| Crystal | Symmetry | Case | Functional | Remark | Result |
|---|---|---|---|---|---|
| chd adsorbed on Ru(0001) precovered with 1.3 dmbd per nm² | - | 1.59 nm² cell, chd: 1,3-cyclohexadiene, dmbd: 2,3-dimethylbutadiene | RPBE//rev-vdW-DF2 | the same calculation in rev-vdW-DF2 missed its lab check on clean surfaces | energy of adsorption (negative = exothermic) -0.35 eV |
| amorphous Ga-Zn oxide (Ga:Zn = 2:1) | - | O atom (neighbours Ga at 1.81 Å (which has 4 O), Ga at 1.86 Å (4 O), Zn at 1.99 Å (4 O)), defect-free, quenched sample 6, 1 eV broadening, energy scale calibrated to ZnO's measured peak | r²SCAN with half a core hole | not checked against measurements; a learned potential made the glass | O K-edge XAS peak cross-section (1st of 2 peaks) 1.67 Mb; cross section at the 2nd of 2 maxima in the O K-edge NEXAFS 0.46 Mb |
| the gas-phase ion-pair formation e⁻ + WCl5(NHtBu) → WCl4(NHtBu)⁺ + Cl⁻ + e⁻ | - | - | r²SCAN-D4//ωB97X-D3(BJ) | not checked against measurements | 0 K thermochemical threshold energy 6.30 eV |
| hydroxylated rutile SnO2(110) with terminal OH at 4.7 nm⁻² and bridging OH at 4.7 nm⁻² | - | reaction O-Sn(tBu)(NMe2)2* + H2O → O-Sn(tBu)(NMe2)(OH)* + HNMe2 (co-reactant's ligand exchange; following O-H* + Sn(tBu)(NMe2)3 → O-Sn(tBu)(NMe2)2* + HNMe2; the grafted Sn is bonded to one O of the surface), surface cell area 1.29 nm² | r²SCAN+rVV10 | sensitive to the slab's thickness | R(H-N) in the transition-state geometry, new bond 1.28 Å; R(Sn-O) in the transition-state geometry, new bond 2.43 Å; R(O-H) in the transition-state geometry, bond broken 1.21 Å; R(Sn-N) in the transition-state geometry, bond broken 2.16 Å; lower bound on the imaginary frequency of the transition state 765 cm-1 |
| hexagonal La2O3 | - | nitrogen on the oxygen site (N_{O}), M_tot = 1 μ_B at q = +6, M_tot = 0 μ_B at q = +5, metastable state at q = +5 | HISS | it has rearranged away from the named sites; one charge is never the lowest (negative U); an unsure charge correction; such values missed their lab check | ΔE_rel at q = +6, initial geometry q = +5 1.63 eV; Huang–Rhys factor for lattice relaxation after the charge-state change +5 → +6, evaluated in charge state +6 46; effective phonon energy ħΩ in charge state +6, along the +6/+5 configuration coordinate 32 meV; ΔE_rel at q = +5, initial geometry q = +6 1.84 eV; Huang–Rhys factor for lattice relaxation after the charge-state change +6 → +5, evaluated in charge state +5 48; effective phonon energy ħΩ in charge state +5, along the +6/+5 configuration coordinate 36 meV |
| O3/m-WO3(001) (clean surface) | - | non-dissociative adsorption, θ = 0.92 nm⁻² | ωB97M-V//r²SCAN+rVV10 | - | adsorption energy, defined as E(adsorbate/surface) − E(surface) − E(free adsorbate) -0.56 eV |
| alpha-Al2O3 | - | vacancy–germanium defect pair (Va_{O}–Ge_{Al}), total spin moment of 1 μB in the 0 charge state and 0 μB in the -1 charge state | HISS | such barriers missed their lab check, and real ones can be far lower | classical electron capture barrier at charge 0 from the configuration coordinate diagram 0.34 eV; electron capture barrier from Marcus theory (initial charge state 0) 0.31 eV |
| InAlP2 | P-4m2 | B on P's site | G0W0 from r²SCAN + r²SCAN relaxation energies | not converged with the cell's size; not checked against measurements | (0/−) CTL above the VBM 0.67 eV; (−/2−) CTL above the VBM 1.17 eV |
| amorphous In-Zn oxide (In:Zn = 1:2) | - | O atom (bonded to 4 Zn; 3.39 Å from the defect) at interstitial H (charge -1; as a hydroxyl; nearest metals Zn at 2.4 Å, Zn at 2.5 Å, Zn at 2.5 Å, Zn at 2.5 Å and In at 3.1 Å) | r²SCAN | not checked against measurements; a learned potential made the glass; it may ionize in a larger cell; metals trap two of the electrons, and in HSE06 such forms are almost never as stable as charge +1; includes a lasting rearrangement of the glass; without the cell's charged background, about 0.2 eV higher per unit of positive charge; with the core hole its sign may differ | initial-state ΔBE(O 1s) vs. the O mean in the defect-free film -0.01 eV; ΔEB(O 1s, initial state) with respect to the same site in the defect-free cell 0.02 eV |
| beta-Ga2O3 | C2/m | N on O's site, charge 0, at a 3-fold site of O, Cs symmetry, atom: the defect's N, with 3 Ga as neighbours | HSE06 at r²SCAN's lattice | - | highest single-atom vibrational wavenumber with all other atoms frozen 706 cm-1 |
| gaseous W(NtBu)2(NMe2) | - | name: bis(tert-butylimido)(dimethylamido)tungsten | binary-encounter-Bethe (BEB) theory on G0W0 levels//ωB97X-D3(BJ) | not checked against measurements | total cross section for ionization by electron impact at 8 eV 0.0969 Å²; total cross section for ionization by electron impact at 10 eV 1.10 Å²; total cross section for ionization by electron impact at 12 eV 2.82 Å²; total cross section for ionization by electron impact at 15 eV 7.41 Å²; total cross section for ionization by electron impact at 20 eV 17.2 Å²; total cross section for ionization by electron impact at 30 eV 30.7 Å² |
| amorphous SiO2 with a surface OH density of 4.1 nm⁻² | - | reaction O-SiH2Me* + H2O → O-SiHMe(OH)* + H2 (co-reactant's ligand exchange; following O-H* + SiH3Me → O-SiH2Me* + H2; the grafted Si is bonded to one O of the surface), 1.45 nm² surface cell | HSE06-D3(BJ)//r²SCAN+rVV10 | r2SCAN+rVV10 missed its lab check on barriers; one patch of a glass that a learned potential made | intrinsic activation energy (adsorbed state to transition state) 1.32 eV; energy of the transition state with respect to the infinitely separated reactants 0.69 eV; E(TS) − E(adsorbed products) 1.86 eV |
| first-order saddle point on the gas-phase ligand-exchange pathway from SiH2ICH2CH3 + Zn(C2H5)2 to SiH2(CH2CH3)2 + Zn(C2H5)I | - | along the singlet reaction coordinate | ωB97X-D3(BJ) | - | Zn-I distance (forming bond) 2.73 Å; Mayer bond order (MBO) of the Zn–I bond being formed 0.43 |
| upward diffusion of subsurface oxygen at the Si/Ti-terminated (210) facet of TiSi | - | axes b < c < a, 1.0 O atoms/nm², from its most stable site 2.15 to 4.3 Å deep to that up to 2.15 Å deep | rev-vdW-DF2 | not checked against measurements | overall activation barrier Ea (not ZPE-corrected) 0.38 eV; zero-point energy correction to the barrier 0 eV; rate prefactor ν at 300 °C 4.8e+12 s⁻¹ |
| homogeneous gas reaction in which ReF6 and Zn(C2H5)2 swap ligands to yield Re(C2H5)F5 and Zn(C2H5)F | - | - | ωB97X-D3(BJ) | - | Re–C internuclear separation for the new bond in the first-listed product 2.08 Å; MBO(Re–C) for the new bond in the first product 1.04; Re Hirshfeld charge (first product) 0.83 e; new Zn–F bond length in the second product 1.76 Å; Mayer's bond order for the new zinc-fluorine bond in the second-listed product 0.79; Hirshfeld partial charge q(Zn) in the second product 0.56 e |
| InAlP2 (P-4m2) with Zn on 6.25% of the Al sites (6.8×10²⁰ cm⁻³) | - | ordered alloy, periodic array of neutral dopants, at the undoped r2SCAN lattice, no spin-orbit coupling | HSE06 on r²SCAN geometries | this method missed its lab check | computed ΔEg (undoped host, same hole density, jellium background) -0.005 eV; conductivity effective mass of the undoped host with an equal hole concentration in jellium 0.621 m0; unscreened plasma energy of the undoped host at the same hole concentration with a jellium background 1.23 eV |
| hexagonal GaN | - | scandium–manganese defect pair (Sc_{Ga}–Mn_{Ga}), charge +2, spin 1, about Cs symmetry, nucleus: Mn with 4 N at 1.78 to 1.81 Å, part of the defect and with the most spin | r²SCAN on HSE06 geometries | - | N↑ − N↓ in the atom's Voronoi cell 1.941 electrons |
| fully strained Si0.5Ge0.5 on Si(001) | - | Si atom (bonded to 3 Si at 2.34 to 2.48 Å; 2.0 Å from the defect's centre; 7.7 Å into the Si0.5Ge0.5 from the other interface) at a Ge vacancy (charge 0; 7.8 Å into the Si0.5Ge0.5 from the interface) in a stack | HSE06 ΔSCF | atoms' shifts narrowly missed their lab check; one small model of the interface; the frozen core made Si's shifts 12% too large in test molecules | Si 2p binding energy shift referenced to the average in the interior of defect-free Si0.5Ge0.5 -0.01 eV |
| gaseous SbCl3(OH2) | - | name: aquatrichloroantimony | G0W0@ωB97X-D3(BJ)//ωB97X-D3(BJ) | - | EB of occupied level 1 (numbered from the HOMO, degenerate levels grouped) 10.4 eV |
| diamond (C) | - | vacancy-assisted diffusion of substitutional nitrogen on carbon sites, path: the lowest for long-range travel, charge -1 | r²SCAN | a change of spin could lower the barrier; a rival form or path lies close; this method missed its lab check | lowest principal value of the migration dipole tensor, P_saddle − ⟨P_ground⟩ with the ground state averaged over its orientations (positive when it dilates the lattice) -19.8 eV; intermediate principal value of the saddle-point elastic dipole tensor relative to the orientation-averaged ground state (positive = expansive) -9.7 eV; largest principal value of the saddle-point elastic dipole tensor relative to the orientationally averaged ground-state dipole tensor (positive for lattice expansion) 33.6 eV |
| 4H-SiC | - | calcium on the silicon site (Ca_{Si}), 4H polytype, charge +1, spin 3/2, on the quasi-cubic site of Si, about Cs symmetry, nucleus: Si with 4 C at 1.83 to 1.89 Å, 3.85 Å from the atom with the most spin, mean of 4 alike | r²SCAN on HSE06 geometries | a state with opposed spins is lower; the ground state is unsure; the isotropic part lacks core polarization | ²⁹Si isotropic hyperfine coupling constant 6.96 MHz; anisotropic HF interaction constant b for ²⁹Si (defined by A∥ = a + 2b) -0.21 MHz |
| YAG (Y3Al5O12) | Ia-3d | Gd on Al's site, on the 16a site with 6 O neighbours at a mean 1.92 Å, with the pure elements as reservoirs | rev-vdW-DF2 with HSE06 band edges | the guest's 4f shell is frozen; not checked against measurements | midgap formation energy 0.77 eV; equilibrium charge state for a mid-gap Fermi level 0.00 e |
| reaction Sc(acac)3(g) + 1/2 Si2H6(g) → ScSi(s) + 9/4 CH3C(O)CHCCH2(g) + 15/4 CO(g) + 21/4 H2(g) | - | acac: acetylacetonate | ωB97M-V with measured sublimation enthalpies and rev-vdW-DF2's formation energy of the solid | this method missed its lab check | 298 K reaction enthalpy 12.72 eV |
| O vacancy with added 2 H near the interface of La-doped HfO2/SiO2 on Si(001) | - | depth 0.2 Å in the amorphous HfO2, from interface 2 (the first interface between SiO2 and HfO2) | HSE06 | one site in one model; the passivant doesn't stay bonded at the defect; its depth differs with its charge; this method missed its lab check | energy of the +4/+2 charge transition level above the valence-band maximum of silicon 0.34 eV |